With PBEsol, we obtain for RbLiO2 (space group P63/mmc) a formation energy from the elements of -1.18 eV per atom.